Co2AlGe [P4/mmm], Si_{Ge} center, 1 in 8 by r²SCAN → substitution energy -0.93 eV
In6NPAs4 [Pm], Se_{As} center (site 2 of 4), 1 in 8 by rMS-RPBEl (remark: doubtful: it includes the strain energy of another functional's geometry) → substitution energy -0.32 eV
MnCuGa [P63/mmc], Fe substituting for Cu, 1 in 12 by BEEF-vdW (remark: doubtful: it includes the strain energy of another functional's geometry) → substitution energy 0.10 eV
Rb2AcLaSe4 [P2/m], Y substituting for La, 1 in 4 by HSE (remark: doubtful: it includes the strain energy of another functional's geometry) → substitution energy 0.37 eV
zircon-type yttrium vanadate, Ga_{V} center, 1 in 8 by BEEF-vdW (remark: doubtful: it includes the strain energy of another functional's geometry) → substitution energy 7.21 eV
Nb3S4 [P6_3/m], K_{Nb} center, 1 in 12 by r²SCAN → substitution energy 2.41 eV
HgZnTe2 [P2], Li_{Zn} center (site 2 of 2), 1 in 6 by r²SCAN → substitution energy -0.22 eV
Ni2InO4 [I4_1/amd], H_{O} center, 1 in 16 by HSE (remark: doubtful: it includes the strain energy of another functional's geometry) → substitution energy 1.37 eV
EuFe2Si2 [I4/mmm], Cr_{Fe} center, 1 in 10 by GGA-PBEsol → substitution energy 1.07 eV
Ru2ZnO6 [P4_2/mnm], Mo_{Ru} center, 1 in 8 by GGA-PBEsol → substitution energy -3.52 eV
indium monoarsenide (InAs), Sr_{In} center, 1 in 16 by HSE (remark: doubtful: it includes the strain energy of another functional's geometry) → substitution energy 0.51 eV
C15 ZrMo2 [Fd-3m], Nb_{Zr} center, 1 in 8 by MACE-MPA-0 (machine-learned potential) → substitution energy 0.54 eV